When the (100) facet of bismuth arsenate (BiAsO4) [#11] is calculated with r²SCAN+D4, the surface energy γ is 0.53 J/m^2.
When the (100) facet of Mg2Ni2Ta2O9 [#60] is calculated with r²SCAN+U, the IP is 6.15 eV.
We ran r²SCAN, against HSE06's band edges on interstitial Cl in titanite-type CaSi2O5 [C2/c] and found that its acceptor ionization energy is 2.88 eV and its distance of the deepest charge transition level from the closer band edge is 2.88 eV.
We ran r²SCAN+D4 on lutetium(III) telluride (Lu2Te3) [#70] and found that its shear modulus is 26 GPa and its modulus of elasticity is 64 GPa.